| Formula | Space group | Case | Theory | Result |
|---|---|---|---|---|
| TaNb2C3 | P-6m2, no. 187 | - | SevenNet-l3i5 (machine-learned potential) | cell volume per atom 12 Å^3/atom |
| MoTiSiGe3 | C2, no. 5 | -1.5% biaxial strain in the (010) plane | HSE06 | cell volume per atom 15 Å^3/atom |
| BaLaZn2Ge2 | P-3m1, no. 164 | - | PBEsol | elastic constant C33 89.43 GPa; elastic constant C44 36.22 GPa; intraband plasma frequency ωp (isotropic average) 2.623 eV; ωp (basal plane) 3.044 eV; c-axis Drude plasma frequency 1.448 eV; directionally averaged resistivity–mean free path product 23.76 10⁻¹⁶ Ω m² |
| Nb2CSi | Pmm2, no. 25 | - | PET-MAD-S 1.6 (machine-learned potential) | heat of formation -0.3 eV atom⁻¹ |